Formula; Case; Method; Remark; Segregation energy at the most stable site, relative to a substitutional site in bulk Rh (negative = favorable segregation) [eV]
Pd solute atom at the [001] symmetric tilt Σ5 (210) grain boundary in face-centred cubic Rh; one solute atom per 0.81 nm²; r2SCAN meta-GGA; this method missed its lab check; -0.42